Computed values

Ag2Au8Al (space group C2/m) | r2SCAN meta-GGA | CIELAB lightness 89 | CIE a* 2 | color parameter b* 27 | CIELAB chroma C* 27
Sn₉MgY₂ (space group P4/mmm, tetragonal) | r2SCAN meta-GGA | CIELAB lightness 91 | CIE a* 1 | color parameter b* 3 | CIELAB chroma C* 3
Al₂ZnZr₃ (space group P4/mmm, tetragonal) | r2SCAN meta-GGA | CIELAB lightness 75 | CIE a* 2 | color parameter b* -1 | CIELAB chroma C* 2
SnGa₃Rh₂Ca₂ (space group Cm, monoclinic) | r2SCAN meta-GGA | CIELAB lightness 75 | CIE a* 6 | color parameter b* 4 | CIELAB chroma C* 7
La₂Ge₃Si (space group Pmm2, orthorhombic) | r2SCAN meta-GGA | CIELAB lightness 76 | CIE a* 2 | color parameter b* -1 | CIELAB chroma C* 3
Sn₇In₂Ba₃ (space group R-3m, rhombohedral) | r2SCAN meta-GGA | CIELAB lightness 85 | CIE a* 1 | color parameter b* 3 | CIELAB chroma C* 3
Zn₅PtY₂ (space group Cmcm, orthorhombic) | r2SCAN meta-GGA | CIELAB lightness 86 | CIE a* -1 | color parameter b* 15 | CIELAB chroma C* 15
Mo₃V₂Nb₄ (space group P-3m1, trigonal) | r2SCAN meta-GGA | CIELAB lightness 81 | CIE a* 0.00 | color parameter b* 1 | CIELAB chroma C* 1
ZrPtGa (space group P-62m) | r2SCAN meta-GGA | CIELAB lightness 79 | CIE a* -4 | color parameter b* 6 | CIELAB chroma C* 7
La2Pt3AuAs4 (space group P-4m2) | r2SCAN meta-GGA | CIELAB lightness 74 | CIE a* -3 | color parameter b* -1 | CIELAB chroma C* 3
IrCoTiHf (space group F-43m, cubic) | r2SCAN meta-GGA | CIELAB lightness 74 | CIE a* -3 | color parameter b* -2 | CIELAB chroma C* 4
Zr₄ScN₅ (space group I4/m, tetragonal) | r2SCAN meta-GGA | CIELAB lightness 96 | CIE a* -8 | color parameter b* 23 | CIELAB chroma C* 24
Zn₆Au₆Ag (space group P6/mmm, hexagonal) | r2SCAN meta-GGA | CIELAB lightness 89 | CIE a* 1 | color parameter b* 5 | CIELAB chroma C* 5
ScMg₄S₅ (space group I4/mmm, tetragonal) | r2SCAN meta-GGA | CIELAB lightness 42 | CIE a* 0.00 | color parameter b* -8 | CIELAB chroma C* 8
AuMg₈ (space group I4/mmm, tetragonal) | r2SCAN meta-GGA | CIELAB lightness 95 | CIE a* 0.00 | color parameter b* 0.00 | CIELAB chroma C* 1
Rh₄Co₃ (space group I4/mmm, tetragonal) | r2SCAN meta-GGA | CIELAB lightness 86 | CIE a* 1 | color parameter b* 2 | CIELAB chroma C* 2
RuFe₂Ta (space group P4mm, tetragonal) | r2SCAN meta-GGA | CIELAB lightness 81 | CIE a* 0.00 | color parameter b* 2 | CIELAB chroma C* 2
YPt7Sb2P2 (space group I4/mmm) | r2SCAN meta-GGA | CIELAB lightness 81 | CIE a* -1 | color parameter b* 0.00 | CIELAB chroma C* 1
Al₁₆Co₃Sc₄ (space group P4/mmm, tetragonal) | r2SCAN meta-GGA | CIELAB lightness 79 | CIE a* -1 | color parameter b* 3 | CIELAB chroma C* 3
CdTi₂C MAX phase | r2SCAN meta-GGA | CIELAB lightness 71 | CIE a* 4 | color parameter b* -3 | CIELAB chroma C* 5
ZnCuSe₂ (space group R3m, rhombohedral) | r2SCAN meta-GGA | CIELAB lightness 28 | CIE a* 23 | color parameter b* -16 | CIELAB chroma C* 28
IrTa (space group P2₁/m, monoclinic) | r2SCAN meta-GGA | CIELAB lightness 77 | CIE a* 0.00 | color parameter b* 0.00 | CIELAB chroma C* 1
MgPd2Pt5 (space group I4/mmm) | r2SCAN meta-GGA | CIELAB lightness 88 | CIE a* 0.00 | color parameter b* 4 | CIELAB chroma C* 4
Al₈MoHf₃ (space group R3m, rhombohedral) | r2SCAN meta-GGA | CIELAB lightness 79 | CIE a* 0.00 | color parameter b* 0.00 | CIELAB chroma C* 1
ZrHfP₂ (space group P-3m1, trigonal) | r2SCAN meta-GGA | CIELAB lightness 77 | CIE a* -2 | color parameter b* 11 | CIELAB chroma C* 11
CuAu4Al (space group Cmmm) | r2SCAN meta-GGA | CIELAB lightness 88 | CIE a* 5 | color parameter b* 9 | CIELAB chroma C* 10
RuCr₃ (space group P4/mmm, tetragonal) | r2SCAN meta-GGA | CIELAB lightness 81 | CIE a* 0.00 | color parameter b* -2 | CIELAB chroma C* 2
Zn₄Ni₂Sc (space group I4/mmm, tetragonal) | r2SCAN meta-GGA | CIELAB lightness 75 | CIE a* 4 | color parameter b* -2 | CIELAB chroma C* 5
Heusler InAg₂Li | r2SCAN meta-GGA | CIELAB lightness 88 | CIE a* 4 | color parameter b* 38 | CIELAB chroma C* 38
La2Ni2Ga (space group Cmmm) | r2SCAN meta-GGA | CIELAB lightness 81 | CIE a* -2 | color parameter b* 3 | CIELAB chroma C* 4
Ni₅Yb (space group P6/mmm, hexagonal) | r2SCAN meta-GGA | CIELAB lightness 82 | CIE a* 2 | color parameter b* 2 | CIELAB chroma C* 3
AuCa₃ (space group Cmcm, orthorhombic) | r2SCAN meta-GGA | CIELAB lightness 87 | CIE a* -2 | color parameter b* 5 | CIELAB chroma C* 6